Simulation summary

When SnCaB12 (No. 225) is calculated with r²SCAN, the field gradient Vzz (Ca) is 0.00 ×10²¹ V/m², the field gradient Vzz (Sn) is 0.00 ×10²¹ V/m², the field gradient Vzz (B) is -1.29 ×10²¹ V/m², the field gradient's asymmetry (B) is 0.03, the quadrupole coupling size (B) is 1.26 MHz and the highest NQR line (B) is 0.632 MHz.

When NiTaHf2 (No. 123) is calculated with r²SCAN, the field gradient Vzz (Hf) is -3.73 ×10²¹ V/m², the field gradient's asymmetry (Hf) is 0.00, the quadrupole coupling size (Hf) is 304 MHz, the highest NQR line (Hf) is 65.2 MHz, the field gradient Vzz (Ta) is -1.81 ×10²¹ V/m² and the field gradient's asymmetry (Ta) is 0.00.

We ran r²SCAN on SnPt6Ni2 (No. 12) and found that its field gradient Vzz (Ni) is 2.62 ×10²¹ V/m², its field gradient's asymmetry (Ni) is 0.60, its quadrupole coupling size (Ni) is 10.3 MHz, its highest NQR line (Ni) is 5.43 MHz, its field gradient Vzz (Sn) is -8.57 ×10²¹ V/m² and its field gradient's asymmetry (Sn) is 0.11.

We ran r2SCAN+rVV10 on Bi2SrS4 (No. 63) and found that its field gradient Vzz (Sr) is 5.54 ×10²¹ V/m², its field gradient's asymmetry (Sr) is 0.38, its quadrupole coupling size (Sr) is 40.8 MHz, its highest NQR line (Sr) is 6.72 MHz, its field gradient Vzz (Bi) is -12.2 ×10²¹ V/m² and its field gradient's asymmetry (Bi) is 0.05.